Simulation summary

tetragonal NbNaCs2OF5 (space group I4mm, no. 107), -0.5% uniaxial strain along [110] by DFT-PBEsol → average DOS within approximately ±0.2 eV of the Fermi level 0.538 states/eV per atom, energy difference ΔE with respect to the unstrained lattice 0.253 meV/atom, uniaxial stress (tension positive) -0.255 GPa
orthorhombic Ni4Co (space group Immm, no. 71), on the lattice of RuNi4 by DFT-PBEsol → average DOS within approximately ±0.2 eV of the Fermi level 1.414 states/eV per atom, spin polarisation of the electronic states near the Fermi level -76.29 %, maximum spin magnetic moment on a single atom 1.761 μB
rhombohedral TiV4C5 (space group R-3m, no. 166), at 1.5 GPa by DFT-HSE06 → average DOS within approximately ±0.2 eV of the Fermi level 0.225 states/eV per atom
rhombohedral Ga2BaGeO6 (space group R3, no. 146), R3 order with 33% unlike pairs by WC (remark: doubtful: it includes the strain energy of another functional's geometry) → ΔHf -2.07 eV atom⁻¹
orthorhombic CFN (space group Imm2, no. 44) by HSE06+D3 (remark: doubtful) → calculated direct gap Eg,dir 7.858 eV, reciprocal of the direction-averaged inverse hole effective mass 4.485 m_e
rhombohedral GeSi8C (space group R3m, no. 160), -1.5% uniaxial strain along [11-20] by DFT-PBEsol → average DOS within approximately ±0.2 eV of the Fermi level 0.097 states/eV per atom, energy difference ΔE with respect to the unstrained lattice 1.656 meV/atom, uniaxial stress (tension positive) -1.983 GPa
TiNi2Pt (space group P4/mmm) by SevenNet-0 (machine-learned potential) → softest optical mode frequency at q = 0 (negative if unstable) 91.75 cm^-1
rhombohedral Bi3S4 (space group R-3m, no. 166), -1.6% biaxial strain in the (0001) plane by r²SCAN+D3(BJ) (remark: doubtful) → energy difference ΔE with respect to the unstrained lattice 4.408 meV/atom